DFT results

SiH₂Cl₂* → SiHCl₂* + H* on Cl-precovered, Si-terminated NiSi₂(111) (8.7 Cl/nm²), surface cell area 1.15 nm² by harmonic transition-state theory on r2SCAN+rVV10//rev-vdW-DF2 (remark: the same calculation in rev-vdW-DF2 missed its lab check on clean surfaces' barriers; the surface itself rearranges) → decadic logarithm of the forward rate coefficient in s⁻¹ at 200 °C -8.9, decadic logarithm of the forward rate coefficient in s⁻¹ at 300 °C -5.3, decadic logarithm of the forward rate coefficient in s⁻¹ at 400 °C -2.7, log10 γ (reaction probability per gas-phase collision with the surface, no blocking by the layer, 300 °C) -19.1
4H-SiC (space group P6₃mc) in which Cd replaces 2.78% of the C atoms (1.3×10²¹ cm⁻³), dopants: neutral and periodic, site: hexagonal, neighbors: 4 Si, lattice: undoped r2SCAN, site symmetry: 3m, SOC: off by HSE06 on r2SCAN geometries (remark: not checked against measurements; another form is close in energy, and other methods may prefer it) → computed mean position of the lowest impurity band in the minority spin channel within the gap above E_VBM 1.85 eV, computed low-energy edge of the first minority-channel impurity band in the forbidden gap, referenced to the valence band edge 1.68 eV, computed maximum energy of the lowest minority-spin defect band in the gap above the valence band edge 1.87 eV, fractional occupancy of the lowest in-gap impurity band in the minority spin channel 100 %, fraction on Cd of the lowest minority-spin impurity band in the gap 28 %, percentage of the lowest-energy minority-spin dopant-induced gap band residing on atoms next to cadmium 29 %